crystal & symmetry & method & result & lab value \\
\hline
FeGe2 & I4/mcm & optB86b-vdW & mean atomic volume 14.1 Å³ per atom & - \\
tolbachite (CuCl2) & - & RPBE & formation energy -0.55 eV per atom & formation enthalpy -215.5 kJ/mol (monoclinic, 298 K) \\